HSE03 predicts that ordered Mg0.5Cd0.5S0.75Se0.25 (Cmmm) (ε_biax = +2% in the (010) plane, all other strains zero) has a calculated minimum vertical band gap of 0.782 eV. HSE06@PBE predicts that BaSrHf2O6 (Pmm2) has a calculated minimum vertical band gap of 5.680 eV. r²SCAN+D3(BJ) gives InGaSe2 (R3m) a calculated minimum vertical band gap of 0.908 eV. HSE03 predicts that K2As2SnS6 (P-3) (uniaxial [11-20] strain of -0.75%) has a calculated minimum vertical band gap of 2.320 eV. PBE+rVV10L predicts that MoSeTe (P-6m2) (under biaxial strain of +1% in the (0001) plane) has a calculated minimum vertical band gap of 0.611 eV. PBE gives HfZrGe2O8 (I-4) (+2% biaxial strain in the (100) plane, other dimensions held) a calculated minimum vertical band gap of 3.745 eV. PBE predicts that ordered Zr0.5Hf0.5O2 (P-4m2) has a calculated minimum vertical band gap of 4.327 eV. PBE predicts that a sheet of Ge2SiP3 (biaxially strained in plane by +3%) has a calculated minimum vertical band gap of 1.480 eV. HSE06@PBE predicts that ordered Hf0.75Zr0.25O2 (P-42m) (uniaxial [001] strain of -3%) has a calculated minimum vertical band gap of 6.167 eV. r²SCAN+D3(BJ) predicts that PbSiAs2 (R3m) has a calculated minimum vertical band gap of 0.468 eV. AM05 predicts that cuprite Cu2O has a calculated minimum vertical band gap of 0.497 eV. In experiments on it, the band gap is 2.0 eV (cuprite). TPSS gives Ba2TiSnO6 (P4/mmm) (at 5 GPa) a calculated minimum vertical band gap of 2.224 eV.